Calculated properties

PBE0-D3(BJ)/SMD//B3LYP-D4 with no outer waters and a literature proton hydration energy gives the deprotonation of [Pt(C3H4N2)(H2O)3]²⁺ in water to give [Pt(C3H4N2)(OH)(H2O)2]⁺ and H⁺ (ligand, in any protonation state: imidazole) (remark: the same calculation in ωB97M-V/SMD missed its lab check; the method's mean absolute error on like measurements is 4.1 log units) a pKa at 25 °C of -0.1. ωB97M-V/SMD//B3LYP-D4 with 12 explicit outer waters predicts that the aqueous equilibrium [Fe(C2H7NO)(H2O)4]²⁺ ⇌ [Fe(C2H7NO)(OH)(H2O)2]⁺ + H2O + H⁺ (ligand, in any protonation state: ethanolamine) (remark: this method missed its lab check; the method's mean absolute error on like measurements is 1.6 log units) has a pKa at 25 °C of 11.5 and a standard Gibbs energy of reaction at 25 °C of 65.7 kJ/mol. PBE0-D3(BJ)/SMD//B3LYP-D4 with no outer waters and a literature proton hydration energy gives the ionization equilibrium [Ta(C6H5O7)(OH)3]⁻ ⇌ H⁺ + [TaO(C6H5O7)(OH)2]²⁻ in water (ligand, in any protonation state: citrate) (remark: the same calculation in ωB97M-V/SMD missed its lab check; the method's mean absolute error on like measurements is 4.1 log units) a pKa at 25 °C of 8.4. DLPNO-CCSD(T)/CBS//B3LYP-D4 plus ωB97M-V/SMD solvation with no outer waters and a literature proton hydration energy gives the loss of H⁺ from [Pt(C2H3O2)(H2O)3]⁺ to give [Pt(C2H3O2)(OH)(H2O)2] in water (ligand, in any protonation state: acetate) (remark: the same calculation in ωB97M-V/SMD missed its lab check; the method's mean absolute error on like measurements is 4.4 log units) a pKa at 25 °C of 2.6. r²SCAN-D4/SMD//B3LYP-D4 with no outer waters and a literature proton hydration energy predicts that the aqueous equilibrium [Ag(C3H2O4)(H2O)2]⁻ ⇌ [Ag(C3H2O4)(OH)]²⁻ + H2O + H⁺ (ligand, in any protonation state: malonate) (remark: the same calculation in ωB97M-V/SMD missed its lab check; the method's mean absolute error on like measurements is 4.0 log units) has a pKa at 25 °C of 11.0. LC-ωPBE-D3(BJ)/SMD//B3LYP-D4 with no outer waters and a literature proton hydration energy predicts that the loss of H⁺ from [Pb(C3H3O4)(H2O)3]⁺ to give [Pb(C3H2O4)(H2O)3] in water (ligand, in any protonation state: malonate) (remark: the same calculation in ωB97M-V/SMD missed its lab check; the method's mean absolute error on like measurements is 4.1 log units) has a pKa at 25 °C of 5.4. r²SCAN-D4/SMD//B3LYP-D4 with no outer waters and a literature proton hydration energy gives the loss of H⁺ from [Fe(NO3)(H2O)5]⁺ to give [Fe(NO3)(OH)(H2O)4] in water (ligand, in any protonation state: nitrate) (remark: the same calculation in ωB97M-V/SMD missed its lab check; the method's mean absolute error on like measurements is 4.0 log units) a pKa at 25 °C of 7.9. LC-ωPBE-D3(BJ)/SMD//B3LYP-D4 with no outer waters and a literature proton hydration energy gives the deprotonation of [Au(C3H3O4)(H2O)3]²⁺ in water to give [Au(C3H3O4)(OH)(H2O)2]⁺ and H⁺ (ligand, in any protonation state: malonate) (remark: the same calculation in ωB97M-V/SMD missed its lab check; the method's mean absolute error on like measurements is 4.1 log units) a pKa at 25 °C of -10.6. ωB97M-V/C-PCM//B3LYP-D4 with no outer waters and a literature proton hydration energy predicts that the ionization equilibrium [As(C4H3O6)(OH)3]⁻ ⇌ H⁺ + [As(C4H2O6)(OH)3]²⁻ in water (ligand, in any protonation state: L-tartrate) (remark: the same calculation in ωB97M-V/SMD missed its lab check) has a pKa at 25 °C of 6.9. r²SCAN-D4/SMD//B3LYP-D4 with no outer waters and a literature proton hydration energy predicts that the acid dissociation [La(C2O4)(H2O)7]⁺(aq) ⇌ [La(C2O4)(OH)(H2O)5](aq) + H2O + H⁺(aq) (ligand, in any protonation state: oxalate) (remark: the same calculation in ωB97M-V/SMD missed its lab check; the method's mean absolute error on like measurements is 4.0 log units) has a pKa at 25 °C of 14.0. r²SCAN-D4/SMD//B3LYP-D4 with 12 explicit outer waters predicts that the loss of H⁺ from [Y(C4H4O6)(H2O)5]⁺ to give [Y(C4H3O6)(H2O)5] in water (ligand, in any protonation state: L-tartrate) (remark: the same calculation in ωB97M-V/SMD missed its lab check; the method's mean absolute error on like measurements is 2.6 log units) has a pKa at 25 °C of 5.3. PBE0-D3(BJ)/SMD//B3LYP-D4 with 12 explicit outer waters gives the reaction [Ru(C3H4N2)2(H2O)4]³⁺ ⇌ [Ru(C3H4N2)2(OH)(H2O)3]²⁺ + H⁺ in aqueous solution (ligand, in any protonation state: imidazole) (remark: the same calculation in ωB97M-V/SMD missed its lab check; the method's mean absolute error on like measurements is 2.2 log units) a pKa at 25 °C of -1.2. ωB97M-V/SMD//B3LYP-D4 with 12 explicit outer waters plus a DLPNO-CCSD(T) correction found without them predicts that H2O uptake by the [TaO(C2H4NO2)(OH)3]⁻ anion in aqueous solution yielding the [TaO(C2H4NO2)(OH)4]²⁻ dianion and H⁺ (ligand, in any protonation state: glycinate) (remark: the same calculation in ωB97M-V/SMD missed its lab check; the method's mean absolute error on like measurements is 1.9 log units) has a pKa at 25 °C of 12.6. r²SCAN-D4/SMD//B3LYP-D4 with no outer waters and a literature proton hydration energy predicts that the loss of H⁺ from [Au(C3H4N2)(H2O)]⁺ to give [Au(C3H4N2)(OH)] in water (ligand, in any protonation state: imidazole) (remark: the same calculation in ωB97M-V/SMD missed its lab check; the method's mean absolute error on like measurements is 4.0 log units) has a pKa at 25 °C of 2.5. PBE0-D3(BJ)/SMD//B3LYP-D4 with 12 explicit outer waters predicts that the aqueous equilibrium [Pt(C2H7NO)(H2O)2]²⁺ ⇌ [Pt(C2H6NO)(H2O)2]⁺ + H⁺ (ligand, in any protonation state: ethanolamine) (remark: the same calculation in ωB97M-V/SMD missed its lab check; the method's mean absolute error on like measurements is 2.2 log units) has a pKa at 25 °C of 1.7. r²SCAN-D4/SMD//B3LYP-D4 with no outer waters and a literature proton hydration energy gives the deprotonation of [Hf(C3H2O4)(H2O)6]²⁺ in water to give [Hf(C3H2O4)(OH)(H2O)5]⁺ and H⁺ (ligand, in any protonation state: malonate) (remark: the same calculation in ωB97M-V/SMD missed its lab check; the method's mean absolute error on like measurements is 4.0 log units) a pKa at 25 °C of -0.3. LC-ωPBE-D3(BJ)/SMD//B3LYP-D4 with no outer waters and a literature proton hydration energy predicts that the loss of H⁺ from [Cr(C2O4)(H2O)4]⁺ to give [Cr(C2O4)(OH)(H2O)3] in water (ligand, in any protonation state: oxalate) (remark: the same calculation in ωB97M-V/SMD missed its lab check; the method's mean absolute error on like measurements is 4.1 log units) has a pKa at 25 °C of 1.9. PBE0-D3(BJ)/SMD//B3LYP-D4 with no outer waters and a literature proton hydration energy predicts that the aqueous equilibrium [Zn(C10H12N2O8)]²⁻ + H2O ⇌ [Zn(C10H12N2O8)(OH)]³⁻ + H⁺ (ligand, in any protonation state: ethylenediaminetetraacetate) (remark: the same calculation in ωB97M-V/SMD missed its lab check; the method's mean absolute error on like measurements is 4.1 log units) has a pKa at 25 °C of 21.6. PBE0-D3(BJ)/SMD//B3LYP-D4 with no outer waters and a literature proton hydration energy predicts that the aqueous equilibrium [Ca(C2H6O7P2)(H2O)5] + H2O ⇌ [Ca(C2H5O7P2)(H2O)6]⁻ + H⁺ (ligand, in any protonation state: 1-hydroxyethane-1,1-diphosphonate) (remark: the same calculation in ωB97M-V/SMD missed its lab check; the method's mean absolute error on like measurements is 4.1 log units) has a pKa at 25 °C of 11.0. ωB97M-V/C-PCM//B3LYP-D4 with no outer waters and a literature proton hydration energy predicts that the acid dissociation [Cr(C6H6O7)(H2O)4]⁺(aq) ⇌ [Cr(C6H5O7)(H2O)3](aq) + H2O + H⁺(aq) (ligand, in any protonation state: citrate) (remark: the same calculation in ωB97M-V/SMD missed its lab check) has a pKa at 25 °C of -7.0. ωB97M-V/SMD//B3LYP-D4 with no outer waters and a literature proton hydration energy predicts that the acid dissociation [TiO(C4H6O6)(H2O)4]²⁺ ⇌ [Ti(C4H5O6)(OH)2(H2O)2]⁺ + H2O + H⁺ in water (ligand, in any protonation state: L-tartrate) (remark: this method missed its lab check; the method's mean absolute error on like measurements is 4.1 log units) has a pKa at 25 °C of -8.0 and a standard Gibbs energy of reaction at 25 °C of -45.8 kJ/mol. r²SCAN-D4/SMD//B3LYP-D4 with no outer waters and a literature proton hydration energy predicts that the aqueous-phase deprotonation step [TaO(C2H4NO2)2(OH)(H2O)] → [TaO(C2H4NO2)2(OH)2]⁻ + H⁺ (ligand, in any protonation state: glycinate) (remark: the same calculation in ωB97M-V/SMD missed its lab check; the method's mean absolute error on like measurements is 4.0 log units) has a pKa at 25 °C of 8.5. r²SCAN-D4/SMD//B3LYP-D4 with no outer waters and a literature proton hydration energy gives the aqueous-phase deprotonation step [Hf(C2H3O2)2(OH)2(H2O)2] → [Hf(C2H3O2)2(OH)3(H2O)]⁻ + H⁺ (ligand, in any protonation state: acetate) (remark: the same calculation in ωB97M-V/SMD missed its lab check; the method's mean absolute error on like measurements is 4.0 log units) a pKa at 25 °C of 6.3. r²SCAN-D4/SMD//B3LYP-D4 with 12 explicit outer waters gives [Ru(C3H2O4)(H2O)4](aq) + H2O ⇌ [Ru(C3H2O4)(OH)(H2O)4]⁻(aq) + H⁺(aq) (ligand, in any protonation state: malonate) (remark: the same calculation in ωB97M-V/SMD missed its lab check; the method's mean absolute error on like measurements is 2.6 log units) a pKa at 25 °C of 11.3.